At the r2SCAN level, the Be_{Al}–B_{Al} pair in wurtzite AlN (lowest-energy structure taken separately for each charge) (remark: not checked against measurements) shows a lowest principal elastic dipole moment at charge 0 (positive sign: defect expands the lattice) of -17.3 eV, a P2 (q = 0), elastic dipole tensor eigenvalue with P1 ≤ P2 ≤ P3 (positive for expansion) of -16.0 eV and an elastic dipole tensor, max. principal value (q = 0, > 0 for expansion) of -10.8 eV. According to RPBE//rev-vdW-DF2, the reaction CHC(O)CHC(CH)O* + O* → CHC(O)CC(CH)O* + OH* on Ir(100) has an activation barrier with respect to the separately adsorbed reactants of 1.67 eV. At the RPBE-D3//r2SCAN+rVV10 level, Ti(NMe2)4 adsorbed on bare rutile SnO2(110) (coverage 0.78 per nm², reacted: split into TiC6H18N3 (on O and Sn) and C2H6N (on O), 1 Ti-N and 1 C-H bonds opened and 1 N-H bond formed) (remark: not checked against measurements; electrons probably enter the slab's conduction band, so it's sensitive to the cell and method; depends on the slab's thickness; other products may be lower) shows a reactive adsorption energy relative to the gas-phase molecule (negative = exothermic) of -3.24 eV. According to RPBE, an adsorbed Cu monomer on Ag(111) stretched biaxially by 3% (remark: the same calculation in r2SCAN+rVV10 missed its lab check on metal adatoms) has an Eb of the adatom relative to the free atom (negative = bound) of -1.982 eV. At the r2SCAN+rVV10 level, the band of the O-H stretch of hydrogen-bonded OH bonded to two Hf (the lower in wavenumber of 2 such; one mode per cell) at the reacting site after the step O-H* + MoO2Cl2 → O-MoO2Cl* + HCl on hydroxylated monoclinic HfO2(001), with 7.6 bridging OH per nm² (1.1 nm² cell) (remark: such values missed their lab check in r2SCAN+rVV10; the product may have lower forms) shows a harmonic vibrational wavenumber ν̃ of 3025 cm-1 and a harmonic wavenumber after deuteration (H → D) of 2206 cm-1. According to r2SCAN, an O atom (bonded to 3 Ga; 3.25 Å from the defect) at an O vacancy (charge +2; the missing O was bonded to 3 Ga; nearest metals Ga at 2.2 Å, Ga at 2.6 Å, Ga at 2.6 Å, Ga at 3.1 Å and Ga at 3.2 Å) in a-InGaO (In:Ga = 1:2) (remark: such values missed their lab check; a learned potential made the glass; includes a lasting rearrangement of the glass) has an electric quadrupole coupling constant C_Q of the O-17 nucleus of 5.25 MHz and an asymmetry parameter of the nuclear quadrupole interaction of 0.26. According to HSE06 on r2SCAN+rVV10 geometries, tetragonal (P42/nmc) Hf0.5Zr0.5O2 co-doped with 12.5 at.% Al and 6.25 at.% Mo (cation basis) (fully relaxed, single Hf13Zr13Al4Mo2O64 SQS) (remark: not checked against measurements; the tetragonal cell is distorted, and is tetragonal only on average) has a highest occupied state relative to that of the ferroelectric Pca2_1 phase (anion alignment) of -0.15 eV and a conduction band edge relative to that of the polar Pca21 phase, with levels aligned at the anions of 0.27 eV. At the RPBE//r2SCAN+rVV10 level, the etch step (*O)3Si(OH) + H2O(g) → (*O)2Si(OH)2 + *OH (H2O breaking the Si-O back bond) on amorphous SiO2 terminated with free OH groups at 1.4 per nm² (reaction site: Si, initial bonds to O: 1.62, 1.63, 1.65 and 1.66 Å, bond broken: 1.66 Å, cell area: 1.45 nm²) (remark: not checked against measurements; one patch of a glass that a learned potential made; one site of one small amorphous model; the surface is metastable, as it has a lower form) shows an E_ads of the reactant (negative if bound) of -0.07 eV and a reaction energy from separated reactants to product of -0.97 eV.